Computed values

HSE06, on the structure from r2SCAN+U gives Ni₂Mn₃O₈ [Pmn2₁] an ε∞ of 6.15. DFT-r2SCAN predicts that Zr₆Co₂N [P2₁/c] has a ΔHf of -0.57 eV/atom. DFT-HSE06 gives Fe₅(PO₄)₄ [P1̄] a calculated lowest direct bandgap of 0.90 eV. r2SCAN+rVV10 predicts that CuAlTe2 [I-42d] has a phonon thermal conductivity κph in the direction where it is highest, from the Boltzmann equation with r2SCAN at 300 K of 11.10 W m⁻¹ K⁻¹. DFT-r2SCAN predicts that Nb₅Se₂S₂ [C2/m] has a ΔHf of -0.92 eV/atom. PBEsol, with HSE06's band energies gives LiSbO₃ (lithium antimonate) [R3̄] an acoustic-phonon contribution to the hole resistivity, to the nearest 5% of 10 %, a hole momentum relaxation time of 4 fs, a μh along c (tetragonal, trigonal or hexagonal) of 2 cm2/V·s, a mobility of holes along the most favourable axis, computed using full matrix elements of 2 cm2/V·s, an abs(S) at nh = 10¹⁸ cm⁻³ (same model) of 760 uV/K and a HSE06 valence-band density-of-states mass of 14.81 m0. DFT-r2SCAN gives Sc2Nb3Si3 [Cmcm] a B0 of 148 GPa. DFT-HSE06 gives Y₂Zr₅O₁₃ [P1] (non-spin-polarized) a calculated lowest direct bandgap of 5.67 eV and a volumetric mass density of 5.83 g/cm³. r2SCAN+rVV10 predicts that Tl₂GeS₃ [P1̄] has a ΔHf of -0.50 eV/atom. Eliashberg theory (on r2SCAN's linear response, with PBEsol's spin-orbit correction) gives PtPb [P6₃/mmc] a clean-limit coherence length (r2SCAN, with any SOC correction) of 244 nm, a λep⟨(ħω)²⟩ in r²SCAN, including any correction for spin–orbit coupling of 57 meV² and a r2SCAN logarithmically averaged phonon energy ħω_log, with the spin-orbit coupling correction if any of 7.3 meV. DFT-HSE06 gives MgHg₂ZnTe₄ [I4̄] a calculated energy gap of 1.33 eV. DFT-r2SCAN gives La₄Al₃O₁₀ [I4/mmm] an average volume per atom of 11.7 Å^3/atom. DFT-HSE06 predicts that trigonal thallium molybdate has a calculated energy gap of 4.07 eV. DFT-r2SCAN gives ordered Mn₅Ge₁.₅Si₁.₅ [P6̄2m] a maximum local magnetic moment of 3.36 Bohr magnetons, a μ_0M_s of 1.60 T, a magnitude of the spin polarization at the Fermi level of 14 % and a FM stabilisation energy against the most favourable competing order of 47 meV per magnetic atom. DFT-r2SCAN gives YTa₂Al₄ [I4/mmm] a volumetric mass density of 7.23 g/cm³, a decomposition energy ΔEd (compound minus competing phases) of 6 meV atom⁻¹, an atomisation energy per atom of 5.34 eV/atom and an electronic density of states at the Fermi level N(EF) of 0.38 per eV per atom. r2SCAN+DMFT at 600 K with a fixed double counting, paramagnetic, with an assumed rate for phonons gives inverse Heusler Fe₂CoGa a DMFT resistivity at 600 K of 197 uOhm cm and a DFT+DMFT thermopower S(600 K) of -11.5 uV/K.